PBEsol ΔSCF on r2SCAN+rVV10 geometries run on bare (0001)-oriented ruthenium surface, surface Ru atom (bonded to 12 Ru; 2.0 Å below the surface's top heavy atom; one of 16 alike) finished: BE(Ru 3d5/2) relative to the Fermi edge with single-line experimental calibration = 280.15 eV, XPS chemical shift of Ru 3d5/2 from the substrate component = 0.16 eV